Calculated properties

r2SCAN run on triclinic VSi19CN29H10 (P1) finished: D_calc = 2.76 g cm⁻³, atomization energy per atom = 5.39 eV/atom
r2SCAN run on orthorhombic SrBi2SiO6 (Cmc21) finished: D_calc = 6.92 g cm⁻³, atomization energy per atom = 5.07 eV/atom
r²SCAN+rVV10 run on triclinic Cu2Mo2S5 (P-1) finished: D_calc = 5.18 g cm⁻³, decomposition energy ΔE_d (compound minus competing phases) = 33 meV per atom, atomization energy per atom = 4.66 eV/atom, density of states at the Fermi level = 0.10 per eV per atom
r2SCAN run on orthorhombic BaTi4Cu2 (Cmcm) finished: D_calc = 4.85 g cm⁻³, decomposition energy ΔE_d (compound minus competing phases) = 173 meV per atom, atomization energy per atom = 4.01 eV/atom, density of states at the Fermi level = 0.82 per eV per atom